Simulation summary

Crystal & Symmetry & Case & Method & Remark & Result \\
\hline
ordered Ga$_{0.875}$Al$_{0.125}$As & F$\bar{4}$3m, cubic & $\mathrm{Na_{Ga}}$ center, ordered alloy, 24g, As×4 at 2.46 Å on average & r2SCAN with HSE06 band edges & a lower state may be missing; a further charge may be stable & highest stable charge 0.00 e; lowest stable charge -2 e \\
beta-SiC & - & $\mathrm{C_{Si}}$–$\mathrm{N_{C}}$, 3C polytype, charge 0, spin 1/2, about C3v symmetry, nucleus: C with 1 C at 1.56 Å and 3 Si at 1.91 to 1.94 Å, 1.56 Å from the atom with the most spin, mean of 3 alike & r2SCAN on HSE06 geometries & - & net spin on the atom (in its Voronoi cell) 0.004 electrons \\
an O vacancy with added H near the interface of amorphous HfO2 on amorphous Al2O3 & - & 0.1 Å into the amorphous Al2O3 from interface 1 & TASK & one site in one model; the passivant doesn't stay bonded at the defect; its depth differs with its charge; the same calculation in HSE06 missed its lab check & transition level above valence band of amorphous HfO2 (+3/+1) 2.82 eV \\
(001)-oriented anatase TiO$_{2}$ after surface hydroxylation (4.7 × 10¹⁴ terminal OH groups/cm²) & - & B atom (bonded to 3 F, and to O of the surface) of intact adsorbed BF3, adsorbed at a surface density of 0.78 × 10¹⁴ per cm² & r2SCAN ΔSCF on r2SCAN+rVV10 geometries & not checked against measurements; the real surface's full reconstruction is left out & core-level B 1s binding-energy shift (relative to B bonded to 3 F in gaseous BF3) -3.67 eV; initial-state part of the B 1s shift (relative to B bonded to 3 F in gaseous BF3) -1.27 eV; final-state (screening) part of the B 1s shift (relative to B bonded to 3 F in gaseous BF3) -2.40 eV \\